Mg5Tl2Ga(411) [I4/mcm]
functional: DFT (r2SCAN)
workfunction: 3.8 eV

Rb5O [P4/mbm]
functional: optB86b-vdW
atomic volume: 56 Å³ per atom

Os4Te3Se5 [P1]
functional: hybrid DFT (HSE06)
calculated direct band gap: 0.67 eV

BaPb2 [R-3m]
functional: DFT (r2SCAN)
E_form: -0.6 eV/atom

Ag2HgZn2 [I4/mmm]
functional: r²SCAN+rVV10
intraband plasma frequency for a-axis polarisation: 8.71 eV
plasma frequency ωp along b: 8.71 eV
plasma frequency for light polarized along c: 8.10 eV
max. eigenvalue of the ωp tensor: 8.71 eV

Nb19Ge5 [Pmmm], spin-orbit: if heavy
functional: linear response in r²SCAN
electron-phonon coupling constant: 1.43

CaIn4Pb5 [Cmmm], (151) surface
functional: DFT (r2SCAN)
specific surface energy: 0.3 J/m²

AlOF [Pmn21]
functional: DD-r²SCANH
excess of the smallest direct bandgap over the fundamental bandgap at the DD-r2SCANH level: 0.00 eV

CaHgTi2O6 [I-42m]
functional: DFT (r2SCAN)
r2SCAN-calculated ε_inf: 6.75

Pb2SeS [R-3m], temperature: 600, bands: hse06, carriers: holes, doping: 19
functional: AMSET without the carriers' screening of phonons (r²SCAN's bands fitted to HSE06's, with spin-orbit coupling)
μp at 600 K from AMSET: 144 cm² V⁻¹ s⁻¹
AMSET-calculated p-type mobility at 600 K along the axis with the second-highest mobility: 149 cm² V⁻¹ s⁻¹
ratio of POP to total scattering rate for holes in the pristine crystal at T = 600 K: 98 %
intrinsic hole–polar-phonon scattering rate at 600 K: 94.3 per ps
μp from AMSET at 600 K and 10¹⁹ holes/cm³: 125 cm² V⁻¹ s⁻¹
p-type conductivity at p = 10¹⁹ cm⁻³ and 600 K (AMSET): 202 S/cm

RaTaNbSe4 [Pbcm]
functional: strained cells' levels (r²SCAN, without spin-orbit coupling)
hole deformation potential Ξh: 2.2 eV

Sr5Mg4NiMn6Pt4O30 [C2/m]
functional: hybrid DFT (HSE06)
calculated E_gap: 2.9 eV

YAlN2 [P3_121]
functional: DFT (r2SCAN)
shear modulus G: 90 GPa
Young's modulus: 229 GPa

TlCuO [Pnma]
functional: r²SCAN+U
shear modulus G: 9 GPa
Young's modulus: 23 GPa

YTiOF5 [I4mm]
functional: DFT (r2SCAN)
E_form: -3.9 eV/atom

Heusler Ru2TaAl [Fm-3m], (100) surface
functional: DFT (r2SCAN)
workfunction: 3.5 eV